Calculated properties

PET-OMat-S (machine-learned potential) gives Ga substituting for Au (next to 2 Au and 10 Cu) in Au3Cu13 in Amm2 (1 in 6) a substitution energy of -0.35 eV.
r2SCAN predicts that a (001)-oriented surface of monoclinic NiTi2P in P21/m (12.9 Å film) has a work function Φ of 2.92 eV.
r2SCAN gives trigonal Cu9NiPt2 in P-3m1 an electronic DOS in a window of about ±0.4 eV centered on the Fermi energy of 0.549 states/eV per atom.
r2SCAN gives Cu substituting for Zn (site 1 of 2) in Cd2Zn3Se5 in I-4m2 (1 in 9) a substitution energy of 1.84 eV.
PBEsol predicts that Ag at the Si position in FeB-type TiSi (1 in 16) has a substitution energy of 2.57 eV.
PBEsol gives a (101)-oriented surface of tetragonal Au4Ti in I4/m (10.1 Å film) an electronic DOS in a window of about ±0.2 eV centered on the Fermi energy of 0.604 states/eV per atom.
r2SCAN predicts that Ag at the Ti position in monoclinic Mo3Ti2Si3 in C2/c (1 in 8) has a substitution energy of 2.85 eV.
r2SCAN predicts that a (010)-oriented surface of monoclinic Ga3NPSb in Cm (5.6 Å film) has an E_vac − E_CBM of 4.44 eV.
PBEsol+DMFT predicts that Co at the Ag position in tetragonal InAgTe2 in I-42d (1 in 8) has a largest long-lived d-shell local moment in the paramagnetic state of 1.931 Bohr magnetons and a largest unscreened (instantaneous) d-shell local moment of 1.994 Bohr magnetons.
HSE06 gives S at the O position in orthorhombic IrSc3O in Cmcm (1 in 6) a substitution energy of 3.01 eV.
HSE06 predicts that rhombohedral La26As13Te12Br in R3 has an electronic DOS in a window of about ±0.4 eV centered on the Fermi energy of 0.446 states/eV per atom.
r2SCAN gives a neutral N-on-Sn antisite in Fe2CoSnN in P4/mmm (30-atom cell) an electronic DOS in a window of about ±0.4 eV centered on the Fermi energy of 0.629 states/eV per atom, a spin polarisation in the vicinity of the Fermi level of -28.66 %, a total magnetization of the cell of 33.66 Bohr magnetons and a max. atomic spin moment m_s of 2.900 Bohr magnetons.
r²SCAN+D4 predicts that Ag substituting for Zn in ZnAu2F8 in P21/c (1 in 4) has a total magnetization of the cell of 1 Bohr magnetons and a max. atomic spin moment m_s of 0.559 Bohr magnetons.
r2SCAN gives a neutral missing Ni atom in tetragonal NiBa2O4 in I4/mmm (35-atom cell) a mean radial shift ⟨Δr⟩ of the defect's first neighbours (negative if inward) of 0.261 Å and a maximum host-atom displacement of 0.434 Å.
HSE06 predicts that Al at the Ga position in NaCl-type GaN (6.25% Al) has a unit-cell edge length a of 4.199 Å, an average distance from the dopant site to its 6 nearest neighbors of 2.064 Å and a per-atom volume change ΔV/V_0 of -0.724 %.
HSE06 gives a neutral Se-on-Sn antisite defect (site 1 of 3) in monoclinic Sn3Ge5Se2Te6 in Cm (48-atom cell, from the pure elements) (remark: doubtful: it includes the strain energy of another functional's geometry) an E_form of 1.57 eV.
PBEsol gives a (100)-oriented surface of tetragonal Zr2Sr2Sb2OF2 in I4/mmm (6.5 Å film) an electronic DOS in a window of about ±0.2 eV centered on the Fermi energy of 0.443 states/eV per atom.
PBEsol predicts that a neutral missing Nb atom (site 4 of 4) in trigonal Nb4Hf2CN5 in P3m1 (48-atom cell, from the pure elements) has an E_form of 2.83 eV.
HSE06 predicts that a (11-20)-oriented surface of rhombohedral CdMgTe2 in R3m (4.6 Å film) has an ionization energy of 6.15 eV.
PBEsol predicts that a (010)-oriented surface of monoclinic HfSc5N6 in C2/m (4.7 Å film) has an electronic DOS in a window of about ±0.2 eV centered on the Fermi energy of 0.241 states/eV per atom.
r2SCAN predicts that Ga at the In position (site 1 of 2) in rhombohedral HfIn2MgO6 in R3 (1 in 8) has a theoretical width of the largest electronic gap close to E_F of 3.346 eV and a theoretical energy of the lowest unoccupied state relative to the highest occupied state of 3.346 eV.
r2SCAN predicts that a (001)-oriented surface of orthorhombic AuAsTe in Pnma (8.6 Å film) has an electronic DOS in a window of about ±0.2 eV centered on the Fermi energy of 0.572 states/eV per atom.
r²SCAN+D3(BJ) gives As at the Se position (site 2 of 2) in trigonal W2SSe2Te in P3m1 (1 in 8) a substitution energy of 1.30 eV.
HISS predicts that rhombohedral AlCo3Sc2 in R-3m has an electronic DOS in a window of about ±0.4 eV centered on the Fermi energy of 0.568 states/eV per atom.